{"formula": "(114) BeGeSb2 surface", "sg": "I-42d", "xc": "r2SCAN+rVV10", "surface energy σ [J/m^2]": 0.88}
{"formula": "NiSi3P4", "sg": "I-42m", "case": "(110) surface, no spin", "xc": "r2SCAN", "remark": "may be polar", "surface energy σ [J/m^2]": 0.96}
{"formula": "(001) Pd3Cu21Ag2Au10 surface", "sg": "C2/m", "xc": "r2SCAN", "surface energy σ [J/m^2]": 0.84}
{"formula": "TaW2Co2NiB3", "sg": "P21/c", "case": "(012) surface, no spin", "xc": "r2SCAN", "surface energy σ [J/m^2]": 3.55}
{"formula": "(100) rubidium cadmium trichloride surface", "sg": "Pnma", "xc": "r2SCAN+rVV10", "surface energy σ [J/m^2]": 0.34}
{"formula": "(001) ordered Ga0.5Al1.5O3 surface", "sg": "Pc", "xc": "r2SCAN", "surface energy σ [J/m^2]": 1.72}
{"formula": "(104) TlGaI4 surface", "sg": "P21/c", "xc": "r2SCAN+rVV10", "surface energy σ [J/m^2]": 0.16}
{"formula": "(10-11) Ti2TaC2N surface", "sg": "P63/mmc", "xc": "r2SCAN", "surface energy σ [J/m^2]": 2.89}
{"formula": "(10-14) Ti9C4O2 surface", "sg": "P-3c1", "xc": "r2SCAN", "surface energy σ [J/m^2]": 2.12}
{"formula": "LiGa2Al3O8", "sg": "P4332", "case": "(100) surface", "xc": "r2SCAN", "remark": "may be polar", "surface energy σ [J/m^2]": 2.34}
{"formula": "(10-14) CuPt-ordered In0.5Ga0.5As surface", "sg": "R3m", "xc": "r2SCAN+rVV10", "surface energy σ [J/m^2]": 0.91}
{"formula": "(100) Dy3SbO6 surface", "sg": "I213", "xc": "r2SCAN", "surface energy σ [J/m^2]": 2.01}
{"formula": "LaPd4B", "sg": "Pnma", "case": "(102) surface", "xc": "r2SCAN", "surface energy σ [J/m^2]": 1.42}
{"formula": "Zr2Fe3Ni", "sg": "R-3m", "case": "(10-11) surface", "xc": "r2SCAN", "surface energy σ [J/m^2]": 2.36}
{"formula": "(30-34) ditungsten trinitride surface", "sg": "P63/mcm", "xc": "r2SCAN", "surface energy σ [J/m^2]": 2.64}
{"formula": "(001) TiPd4Zn3 surface", "sg": "P21/m", "xc": "r2SCAN", "surface energy σ [J/m^2]": 1.27}